Simulation summary

- Ni2CuTeO6 (space group P1, no. 1): r²SCAN+U and HSE06 longitudinal e_max 0.68 C/m², maximum d33 over all directions 5.8 pC/N, maximum piezoelectric strain constant in shear 12.0 pC/N, magnitude of the hydrostatic piezoelectric coefficient dh 1.0 pC/N, maximum g33 over all directions 54.9 mV m/N, max. thickness-mode k² 1.6 %